Within r2SCAN+rVV10 with PBEsol's Born charges and ε∞, perovskite CaTiO3 with 2 Er for Ti and 1 O vacancy in 8 formula units (lowest arrangement found, stress-free, space group P1, pseudocubic axes a ≤ b ≤ c, single domain at 0 K and fixed strain) (remark: this method missed its lab check; the cell is polar, so this may be a frozen ferroelectric's response; r2SCAN+rVV10 overestimates undoped CaTiO3's permittivity) is found to have an orientationally averaged static dielectric constant of 33.8, a static k-value in the a direction of 46.7, an ε_b(0) of 32.0 and a static dielectric tensor component ε_cc of 22.7.
tetragonal P42/nmc Hf0.5Zr0.5O2 with Al substituting 6.25% of the cation sites and H substituting 3.12% of the anion sites (cell and ions relaxed to zero stress, single Hf15Zr15Al2O62H2 SQS cell) was studied in r2SCAN (remark: the same calculation in r2SCAN+rVV10 missed its lab check; the tetragonal cell is distorted, and is tetragonal only on average; the cell is held, and may deform if free; linear only in small fields; functionals disagree widely), where its mean strain-clamped static permittivity, electronic plus ionic equals 29.7, its lowest principal clamped static permittivity ε^S equals 17.8, its intermediate principal component of the static permittivity tensor (clamped) equals 26.4 and its largest principal static ε_r at constant strain equals 44.8.
(Ga, P) co-doped rutile TiO2 with 1 Ga and 1 P on Ti sites in 16 formula units (most stable of the configurations considered, sp. gr. P1, a ≤ b (ideal rutile axes), single domain at 0 K, cell fixed at its stress-free shape and volume) was studied in LDA (remark: the same calculation in r2SCAN+rVV10 missed its lab check; the rutile cell can't hold a distortion that may lower it; the cell is polar, so this may be a frozen ferroelectric's response; undoped rutile TiO2 comes out much too soft), where its orientationally averaged static dielectric constant equals 123, its static k-value in the a direction equals 104, its ε_b(0) equals 109 and its static dielectric tensor component ε_cc equals 156.
Within r2SCAN, O-deficient, Ga-doped monoclinic ZrO2 (P21/c), 12.5% of cation sites holding Ga and 3.12% of O sites empty for charge neutrality (Zr28Ga4O62 SQS supercell, one configuration, matched to the polar phase's (111) plane at 0% biaxial strain, own lowest-energy orientation) (remark: not checked against measurements; the monoclinic phase is strongly distorted) is found to have a mean strain-clamped static permittivity, electronic plus ionic of 25.4, a static permittivity normal to the film at fixed strain, with its long axis at about 55° to the film's normal, its twofold axis at about 55° to the film's normal and the normal within its acute angle of 21.4, a mean optical dielectric constant of 4.68, a lowest principal clamped static permittivity ε^S of 17.4, an intermediate principal component of the static permittivity tensor (clamped) of 23.2 and a largest principal static ε_r at constant strain of 35.6.
Within LDA, SrZrO3 (perovskite, 8 f.u.) with 1 La-for-Sr and 1 Li-for-Sr substitutions (lowest-energy configuration found, zero stress, space group Pm, pseudocubic axes a ≤ b ≤ c, single-domain response at 0 K and constant strain) (remark: the same calculation in r2SCAN+rVV10 missed its lab check; the cell is polar, so this may be a frozen ferroelectric's response) is found to have an orientationally averaged static dielectric constant of 31.2, a static k-value in the a direction of 35.1, an ε_b(0) of 30.3 and a static dielectric tensor component ε_cc of 28.1.
Within r2SCAN+rVV10, tetragonal (P42/nmc) HfO2 with La on 12.5% of the cation sites and compensating vacancies on 3.12% of the O sites, with the dopants filling adjacent cation planes in turn, normal to the polar phase's b axis (stress-free, Hf28La4O62 cell) (remark: this method missed its lab check; the tetragonal cell is distorted, and is tetragonal only on average) is found to have a mean strain-clamped static permittivity, electronic plus ionic of 28.6, a lowest principal clamped static permittivity ε^S of 26.7, an intermediate principal component of the static permittivity tensor (clamped) of 28.0 and a largest principal static ε_r at constant strain of 31.0.
monoclinic (P21/c) Hf0.5Zr0.5O2 with Ho on 12.5% of the cation sites and compensating vacancies on 3.12% of the O sites (stress-free, one quasi-random Hf14Zr14Ho4O62 cell) was studied in LDA, where its mean strain-clamped static permittivity, electronic plus ionic equals 18.0, its lowest principal clamped static permittivity ε^S equals 15.6, its intermediate principal component of the static permittivity tensor (clamped) equals 18.4 and its largest principal static ε_r at constant strain equals 20.2.
charge-compensated Nd-doped tetragonal ZrO2 (P42/nmc) with Nd on 6.25% of cation sites and vacancies on 1.56% of O sites (Zr30Nd2O63 SQS supercell, one configuration, matched to the polar phase's (111) plane at +2% biaxial strain, own lowest-energy orientation) was studied in r2SCAN (remark: the same calculation in r2SCAN+rVV10 missed its lab check; the tetragonal cell is distorted, and is tetragonal only on average; linear only in small fields), where its mean strain-clamped static permittivity, electronic plus ionic equals 40.8, its static relative permittivity perpendicular to the film plane, strain held fixed, 4-fold axis inclined about 55° to the normal equals 29.2, its lowest principal clamped static permittivity ε^S equals 21.0, its intermediate principal component of the static permittivity tensor (clamped) equals 34.3 and its largest principal static ε_r at constant strain equals 67.2.
perovskite CaTiO3 with 2 Na for Ca and 2 Nb for Ti in 8 formula units (one quasi-random cell, stress-free, space group P1, pseudocubic axes a ≤ b ≤ c, single domain at 0 K and fixed strain) was studied in r2SCAN+rVV10 with PBEsol's Born charges and ε∞ (remark: this method missed its lab check; the perovskite cell's tilts and polarity may come from its cation order; the cell is polar, so this may be a frozen ferroelectric's response; its force constants are noisier than usual; r2SCAN+rVV10 overestimates undoped CaTiO3's permittivity), where its orientationally averaged static dielectric constant equals 143, its static k-value in the a direction equals 198, its ε_b(0) equals 160 and its static dielectric tensor component ε_cc equals 71.9.
rocksalt SrO with 8 Sr replaced by Ba in a supercell of 16 formula units (monodomain at 0 K and constant strain, one unstressed quasi-random configuration, SG P1, pseudocubic lattice parameters a ≤ b ≤ c) was studied in LDA (remark: the same calculation in r2SCAN+rVV10 missed its lab check; a very soft mode makes the permittivity uncertain along one axis; the cell is polar, so this may be a frozen ferroelectric's response), where its orientationally averaged static dielectric constant equals 63.6, its static k-value in the a direction equals 51.8, its ε_b(0) equals 54.0 and its static dielectric tensor component ε_cc equals 84.8.
Within r2SCAN, monoclinic ZrO2 (P21/c) alloyed with Ga and V at 3.12% and 3.12% of the metal sites, respectively (cell and ions relaxed to zero stress, single Zr30GaVO64 SQS cell) is found to have a mean strain-clamped static permittivity, electronic plus ionic of 21.1, a lowest principal clamped static permittivity ε^S of 17.2, an intermediate principal component of the static permittivity tensor (clamped) of 21.9 and a largest principal static ε_r at constant strain of 24.2.
perovskite SrZrO3 with 1 Al for Zr and 1 Ta for Zr in 8 formula units (lowest arrangement found, stress-free, space group P-1, pseudocubic axes a ≤ b ≤ c, single domain at 0 K and fixed strain) was studied in LDA (remark: the same calculation in r2SCAN+rVV10 missed its lab check), where its orientationally averaged static dielectric constant equals 46.3, its static k-value in the a direction equals 42.6, its ε_b(0) equals 47.8 and its static dielectric tensor component ε_cc equals 48.6.
Within r2SCAN+rVV10, Ti-doped monoclinic Hf0.75Zr0.25O2 (P21/c) with 3.12% of cation sites substituted (cell and ions relaxed to zero stress, single Hf23Zr8TiO64 SQS cell) is found to have a mean strain-clamped static permittivity, electronic plus ionic of 18.5, a lowest principal clamped static permittivity ε^S of 15.0, an intermediate principal component of the static permittivity tensor (clamped) of 19.4 and a largest principal static ε_r at constant strain of 21.3.
Within r2SCAN+rVV10 with PBEsol's Born charges and ε∞, SrZrO3 (perovskite, 8 f.u.) with 1 Sc-for-Zr and 1 Nb-for-Zr substitutions (lowest-energy arrangement among those sampled, no residual stress, space group P-1, pseudocubic axes a ≤ b ≤ c, single domain, 0 K, constant-strain conditions) (remark: this method missed its lab check) is found to have an orientationally averaged static dielectric constant of 40.0, a static k-value in the a direction of 36.4, an ε_b(0) of 42.2 and a static dielectric tensor component ε_cc of 41.3.
Within LDA, O-deficient, Gd-doped monoclinic Hf0.75Zr0.25O2 (P21/c), 12.5% of cation sites holding Gd and 3.12% of O sites empty for charge neutrality (cell and ions relaxed to zero stress, single Hf21Zr7Gd4O62 SQS cell) is found to have a mean strain-clamped static permittivity, electronic plus ionic of 17.8, a lowest principal clamped static permittivity ε^S of 15.3, an intermediate principal component of the static permittivity tensor (clamped) of 18.3 and a largest principal static ε_r at constant strain of 19.9.
Within PBEsol, charge-compensated Ag-doped tetragonal HfO2 (P42/nmc) with Ag on 6.25% of cation sites and vacancies on 4.69% of O sites (cell and ions relaxed to zero stress, single Hf30Ag2O61 SQS cell) (remark: the same calculation in r2SCAN+rVV10 missed its lab check; the tetragonal cell is distorted, and is tetragonal only on average) is found to have a mean strain-clamped static permittivity, electronic plus ionic of 27.6, a lowest principal clamped static permittivity ε^S of 23.8, an intermediate principal component of the static permittivity tensor (clamped) of 26.3 and a largest principal static ε_r at constant strain of 32.7.